Calculated properties

1. layered hexagonal AlN alloyed with Mg and Zr (25% and 25% of the cation sublattice, respectively), flat layers imposed, fully relaxed, single Al$_{24}$Mg$_{12}$Zr$_{12}$N$_{48}$ SQS: r2SCAN+rVV10 ECN of N 4.4, average bond length of N 2.037 Å
2. Hf-doped rocksalt Al$_{0.67}$Sc$_{0.33}$N with Hf on 18.8% of cation sites and charge-compensating cation vacancies on 6.25%, fully relaxed, single Al$_{20}$Sc$_{16}$Hf$_9$N$_{48}$ SQS: r2SCAN+rVV10 ECN of N 5.3, average bond length of N 2.133 Å
3. halite-type Ga$_{0.75}$Sc$_{0.25}$N with gadolinium replacing 2.08% of the host cations, fully relaxed, single Ga$_{35}$Sc$_{12}$GdN$_{48}$ SQS: r2SCAN+rVV10 ECN of N 5.9, average bond length of N 2.146 Å
4. wurtzite Al0.67Sc0.33N with Ti on 2.08% of the cation sites and C on 2.08% of the anion sites, stress-free, one quasi-random Al31Sc16TiCN47 cell: r2SCAN+rVV10 ECN of N 3.8, average bond length of N 1.947 Å, ECN of C 3.6, average bond length of C 2.022 Å